At the r²SCAN level, B2 TiZn(211) surface (space group No. 221) shows a surface energy per unit area of 2.1 J/m2. At the r²SCAN+rVV10, against HSE06's band edges level, Sn on Te's site in MgCd3Te4 (space group Amm2) shows a donor CTL below the CB minimum of 1.26 eV, a defect PL peak position of 0.95 eV and a classical barrier for nonradiative carrier capture of 0.72 eV. According to G0W0 with spin-orbit coupling, Zr3WN6 (space group No. 206) has a calculated band gap Eg of 1.7 eV. At the r²SCAN level, La2Ir3Ge5(010) surface (space group No. 72) shows a surface energy per unit area of 1.1 J/m2. According to r²SCAN+rVV10, the (100) surface of Ra19In9N9 (space group C2/m) has a surface energy per unit area of 0.5 J/m2. At the PBE0 level, Lu4Al2O9 (space group P21/c) shows a calculated direct gap Eg^dir of 6.49 eV, a calculated E_gap with SO coupling of 6.45 eV, a density of 7.64 g/cc and an energy relative to competing phases of 31 meV atom⁻¹. At the HSE level, Tl2ZrI6 (space group No. 148) shows a calculated band gap Eg of 2.5 eV. According to HSE, hexagonal LiZnSb (space group P63mc) has a formation energy of -0.5 eV per atom. According to LDA, YZr2N3(01-13) surface (space group No. 164) has a WF of 2.6 eV. At the r²SCAN level, Hf2Fe3Si (space group No. 194) shows a calculated band gap Eg of 0.0 eV. At the band alignment in G0W0 (on r²SCAN's bands) level, B6As(0001) surface (space group No. 166) (atoms: as cut) (remark: a learned potential puts a cut that couldn't be used 0.38 J/m² lower) shows a G0W0 ionization potential of 7.54 eV and an EA (G0W0) of 3.97 eV. According to r²SCAN+rVV10, Ta5Sb4 (space group No. 87) has a particle elongation (Gibbs–Wulff construction) of 1.68, a degree of flatness of the equilibrium particle shape of 1, a percentage of total facet area from the dominant form in the equilibrium morphology of 60 %, a weighted surface energy γ̄ (Wulff shape) of 1.264 J/m2, a nanoparticle formation energy (size 5 nm) of 0.004 eV per atom and a Wadell sphericity of the Wulff polyhedron of 0.87.